DFT results

Compound & Space group & System & Functional & E$_{vac}$ − E$_{F}$ [eV] \\
\hline
Zr$_{4}$SnC$_{2}$Se(11$\bar{2}$0) surface & P$\bar{6}$m2, hexagonal & 6.8 Å thick film & PBEsol & 3.38 \\